Calculated properties

Cd on Hf's site in monoclinic HfO2 in P21/c (with the pure elements as reservoirs) was studied in rev-vdW-DF2 with HSE06 band edges (remark: not checked against measurements), where its defect formation enthalpy with the Fermi energy at midgap equals 7.82 eV and its most stable charge state with the Fermi level at midgap equals -2 e. A C atom (in C10H24MoN3; bonded to 3 H and N; one of 2 alike) of the adsorbed product of the step O-H* + Mo(NtBu)2(NMe2)2 → O-Mo(NtBu)2(NMe2)* + HNMe2 on α-cristobalite SiO<sub>2</sub> (101) with silanol number α<sub>OH</sub> = 4.9 nm⁻² (single silanols) (coverage 0.61 per nm²) was studied in r2SCAN on r2SCAN+rVV10 geometries (remark: the product may have lower forms), where its ground-state QTAIM charge of C equals 0.35 e, its Bader charge of C with the core hole (hole charge included) equals -0.77 e, its number of electrons gained by the adsorbate on core-hole formation from Bader analysis, which overestimates the charge transfer equals 0.09 and its initial-state ΔBE(C 1s) range across like atoms (max − min) equals 0.10 eV. Antimony at the nitrogen position in gallium mononitride (charge +2, spin 1, about C1 symmetry, nucleus: N with 4 Ga at 1.91 to 1.98 Å, 3.16 Å from the atom with the most spin) was studied in HSE06 (remark: the ground state is unsure), where its isotropic ¹⁴N hfcc equals 6.44 MHz, its nitrogen-14 anisotropic hyperfine parameter (A∥ − a)/2 equals 2.78 MHz, its quadrupolar coupling constant C<sub>Q</sub> for nitrogen-14 equals 0.68 MHz, its η<sub>EFG</sub> equals 0.56, its net spin within the atom's Voronoi cell equals 0.106 electrons and its net s-electron spin within the atom's projector augmented-wave sphere equals 0.006 electrons. Within rev-vdW-DF2, the elementary step acac* + CH<sub>3</sub>CH<sub>2</sub>OH* -> Hacac* + CH<sub>3</sub>CH<sub>2</sub>O* on the Rh(111) surface (Hacac: acetylacetone (enol), acac: acetylacetonate) is found to have an O–H distance in the transition state, breaking bond of 1.41 Å, a d<sub>TS</sub>(O-H), forming bond of 1.09 Å, a magnitude of the imaginary frequency at the transition state in the rigid-slab approximation of 45 cm^-1, a Bader charge on the adsorbate in the transition state (net) of -0.80 e and a zero-point energy correction to the forward activation energy of -0.10 eV. The reaction Hf(NMe2)4 → Hf(NMe2)3* + NMe2* (Hf(NMe2)4 = tetrakis(dimethylamido)hafnium) at a full inhibitor layer of 1-hexyne (bound by BuCCH → C6H9* + ½ H2; 5.4 per nm²), less one molecule per cell, on clean tungsten (110) surface (1.48 nm² cell, gas at 10 Pa) was studied in transition-state theory on rev-vdW-DF2//r2SCAN+rVV10 (remark: not checked against measurements; from a constrained structure, not a true saddle; the final products' energy is unknown; with estimated vibrations), where its log10(r<sub>net</sub> / s⁻¹) per site at 150 °C, competing reactions neglected equals -58.1, its log10(r<sub>net</sub> / s⁻¹) per site at 250 °C, competing reactions neglected equals -48.3 and its log10(r<sub>net</sub> / s⁻¹) per site at 350 °C, competing reactions neglected equals -41.7. Within r2SCAN+rVV10, the reaction SiHCl(g) → SiHCl* (addition to dangling bonds; the Si atom bridges the two sites) at two bonded surface atoms (bare Ge and bare Ge) on hydrogen-passivated silicon (110) surface outside the reaction site (1.25 nm² cell) is found to have a R_Si–Ge (product, shorter of two bonds formed) of 2.35 Å and a product Si–Ge distance for the longer of the two bonds formed in the reaction of 2.35 Å. an isolated pair of neutral Mg and I atoms (lowest electronic state found, relative to the separate atoms) was studied in scalar-relativistic ωB97M-V (remark: not checked against measurements), where its pair potential V(r) at r = 1.1 Å equals 75.56 eV, its pair potential V(r) at r = 1.2 Å equals 52.21 eV, its pair potential V(r) at r = 1.3 Å equals 36.68 eV, its pair potential V(r) at r = 1.4 Å equals 25.79 eV, its pair potential V(r) at r = 1.5 Å equals 17.86 eV and its pair potential V(r) at r = 1.6 Å equals 12.00 eV. Zr substituting for Sc at the (111) antiphase boundary in cubic scandium trialuminide in Pm-3m (with a shift of 1/2[1-10]) was studied in r2SCAN (remark: not checked against measurements), where its ΔE<sub>seg</sub> (site adjacent to the fault plane, nearest position, negative = segregation favored) equals -0.067 eV and its Δγ per 1% of sites (dilute random solution estimate) equals -1.0 mJ/m².